Simulation summary

revPBE+D3(BJ) gives wurtzite ZnO (P6_3mc, hexagonal) a calculated E_gap of 0.83 eV. Measurements on it find a band gap of 3.37 eV (wurtzite).